DFT results

According to DFT-r2SCAN, Cu substituting for B in Mg3BN3 [P4/mmm] (1 in 8) (remark: doubtful) has a net spin magnetic moment per cell of 2 μ_B and a largest local magnetic moment (spin contribution) of 0.219 μ_B.